Calculated properties

With GGA-PBEsol, we obtain for monoclinic Fe-Co-Pd-Pt compound Fe3CoPdPt (P2/m) (2/2 superlattice) a mean bond length at the Pd site for 13-fold coordination of 2.685 angstrom and a mean bond length at the Pt site for 13-fold coordination of 2.690 angstrom.